Simulation summary

TS2 (Ga–O bond cleavage, Ga₂O₃ model cluster GaF₂(H₂O)-OGa(OH)₂(H₂O), aqueous HF + H₃O⁺ etchant), 3 further explicit waters, etchant at 1 mol/L, its parts already together, a path on which the metal first binds the new group; at this point: Ga-O breaks; B3LYP-D4/C-PCM; Ga–O distance to the leaving group 3.023 angstrom; abs(ν_imag) 56 cm-1
4H-SiC(0001) with bilayer-height steps and H termination away from the reaction site, reaction SiH2(g) → SiH2* (addition to dangling bonds; the Si atom bridges the two sites) at an atom of a step's edge and a top atom bonded to it (bare C and bare Si), in-plane supercell area 2.62 nm²; RPBE//r2SCAN+rVV10 (remark: not checked against measurements; a structure isn't fully relaxed); E_rxn (product vs. separated reactants) -2.77 eV